Calculated properties

ScNi2P2 (I4/mmm) / linear response in PBEsol / electron-phonon coupling constant λ: 0.23